Simulation summary

HISS run on ZrSn2S4Se2 (C2/m) (remark: doubtful) finished: mh* (harmonic average over directions) = 0.675 m₀
MS1 run on W3MoSSe7 (Pm), As substituting for Se (site 6 of 7), 1 in 14 finished: calculated largest eigenvalue gap in the neighborhood of the Fermi level = 0.997 eV, calculated energy separation between the highest filled and lowest empty states = 0.000 eV
DFT-PBEsol run on Hf5MnFe4 (P4/mmm, No. 123) finished: DOS within ~0.2 eV of EF = 0.453 states/eV per atom, spin polarization near the Fermi level = -30.03 %, G_Hill = 85.26 GPa, VRH Young's modulus = 221.5 GPa, C11 = 348.6 GPa, C12 = 104.3 GPa
DFT-HSE06 run on Ca2Ag4Al5 (Fmmm, No. 69), neutral V_Ca defect, 33-atom simulation cell finished: DOS within ~0.4 eV of EF = 0.292 states/eV per atom
DFT-r2SCAN run on LaY2In3 (P4/mmm, No. 123), Al_In defect (14-fold site), on 1 of 12 sublattice sites finished: DOS within ~0.4 eV of EF = 0.559 states/eV per atom
DFT-HSE06 run on TaCo5(100) surface (Cmmm, No. 65), 3.6-Å-thick slab finished: DOS within ~0.2 eV of EF = 0.377 states/eV per atom, largest on-site spin moment = 2.269 Bohr magnetons
DFT-r2SCAN run on ZrNi5Zn7 (C2), neutral Zn vacancy (next to 5 Ni, 8 Zn and 1 Zr), 26-atom cell, from the pure elements finished: formation energy E_f = 1.5 eV
HISS run on SrAu2Cu (R-3m, No. 166) finished: calculated bandgap energy = 0.0 eV